Simulation summary

* N replacing O near the interface of an amorphous HfO<sub>2</sub> layer on amorphous InGaZn<sub>4</sub>O<sub>7</sub>, 5.5 Å into the amorphous HfO2 from interface 2, at a site bonded to 4 Hf: HISS (remark: one site in one model; a metastable level in HSE06; includes a wider rearrangement of the stack; not converged with the cell's size; the same calculation in HSE06 missed its lab check) Fermi level above the amorphous InGaZn<sub>4</sub>O<sub>7</sub> VBM at which charge states +4 and +3 have equal formation energy 3.09 eV, Fermi level above the amorphous InGaZn<sub>4</sub>O<sub>7</sub> VBM at which charge states +3 and +2 have equal formation energy 2.89 eV, Fermi level above the amorphous InGaZn<sub>4</sub>O<sub>7</sub> VBM at which charge states +2 and +1 have equal formation energy 3.02 eV, Fermi level above the amorphous InGaZn<sub>4</sub>O<sub>7</sub> VBM at which charge states +1 and 0 have equal formation energy 3.21 eV
* N replacing O near the interface of an amorphous Al<sub>2</sub>O<sub>3</sub> layer on amorphous InGaZn<sub>4</sub>O<sub>7</sub>, 5.2 Å into the amorphous Al2O3 from interface 1, at a site bonded to 3 Al: TASK (remark: one site in one model; a metastable level in HSE06; the same calculation in HSE06 missed its lab check) Fermi level above the amorphous InGaZn<sub>4</sub>O<sub>7</sub> VBM at which charge states +1 and 0 have equal formation energy 0.95 eV, Fermi level above the amorphous InGaZn<sub>4</sub>O<sub>7</sub> VBM at which charge states 0 and -1 have equal formation energy 1.20 eV